Within r2SCAN shifted to the HSE06 gap, TiGaSr2S5 in No. 36 is found to have a calculated absorption onset relative to the band gap of 0.39 eV and a direct absorption edge (α = 10 μm⁻¹) of 4.32 eV. Within r2SCAN shifted to the HSE06 gap, BiK3F7 in No. 8 is found to have a calculated absorption onset relative to the band gap of 0.08 eV, a direct absorption edge (α = 10 μm⁻¹) of 1.51 eV, a 589 nm absorption coefficient due to k-conserving transitions of 0.00 per μm and an ideal solar conversion efficiency of a 0.5 micron thick PV cell without phonon-assisted absorption of 5.5 %. PuCuAg2Cl8 in No. 2 was studied in r2SCAN+rVV10 shifted to the HSE06 gap, where its calculated absorption onset relative to the band gap equals 0.08 eV and its 589 nm absorption coefficient due to k-conserving transitions equals 26 per μm. Within r2SCAN+rVV10 shifted to the HSE06 gap, LiNpCl6 in C2/m is found to have a calculated absorption onset relative to the band gap of 0.53 eV, a direct absorption edge (α = 10 μm⁻¹) of 3.41 eV, a 589 nm absorption coefficient due to k-conserving transitions of 0.00 per μm and an ideal solar conversion efficiency of a 0.5 micron thick PV cell without phonon-assisted absorption of 5.3 %.